Simulation summary

orthorhombic Ti₄Sr₄O₁₁ [Amm2] by vdW-DF-cx => DOS within ~0.4 eV of E_F 0.272 states/eV per atom, near-E_F spin polarization 18.33 %, largest local spin magnetic moment μ_spin 0.455 μ_B
tetragonal InCoZrMg [P4/nmm] by DFT-PBEsol => DOS within ~0.4 eV of E_F 0.371 states/eV per atom, energy relative to the F4̄3m ordering 103.8 meV atom⁻¹
trigonal HfSc₂Sr₃O₉ [P3̄m1] by DFT-PBEsol => DOS within ~0.4 eV of E_F 0.724 states/eV per atom
tetragonal CrWO₆ [P4/nmm], at 5 GPa by revTPSS => DOS within ~0.4 eV of E_F 0.126 states/eV per atom
orthorhombic arsenic (As) [Imma] by r2SCAN+D3(BJ) => DOS within ~0.4 eV of E_F 0.097 states/eV per atom
orthorhombic palladium antimonide (PdSb) [Cmcm] by DFT-r2SCAN => DOS within ~0.4 eV of E_F 0.427 states/eV per atom
SiTe2 [Pa-3], -0.8% uniaxial strain along [111] by DFT-PBEsol => DOS within ~0.4 eV of E_F 0.555 states/eV per atom
monoclinic AlIn₅NAs₅ [Cm] by DFT-PBEsol => DOS within ~0.4 eV of E_F 0.139 states/eV per atom
tetragonal Sn₂Pd₉Hf [P4/mmm] by DFT-r2SCAN => DOS within ~0.4 eV of E_F 0.234 states/eV per atom, Voigt–Reuss–Hill shear modulus 71.03 GPa, isotropic Young's modulus in the Voigt–Reuss–Hill (VRH) scheme 187.5 GPa, elastic constant C11 247.1 GPa, elastic constant C12 141.2 GPa, elastic constant C13 135.7 GPa
rhombohedral VGaMn₃Se₈ [R3m], -0.5% biaxial strain in the (0001) plane by DFT-r2SCAN (remark: doubtful) => DOS within ~0.4 eV of E_F 0.270 states/eV per atom, near-E_F spin polarization 48.80 %, largest local spin magnetic moment μ_spin 2.975 μ_B
monoclinic PdMoS₄ [P2₁/c], on the lattice of MoPdSe4 by DFT-r2SCAN => DOS within ~0.4 eV of E_F 0.597 states/eV per atom
orthorhombic Ni₂WSi₃ [Pmc2₁], -1.5% biaxial strain in the (100) plane by DFT-PBEsol => DOS within ~0.4 eV of E_F 0.227 states/eV per atom, strain energy per atom 5.163 meV atom⁻¹, average in-plane normal stress (+ tensile, − compressive) -4.405 GPa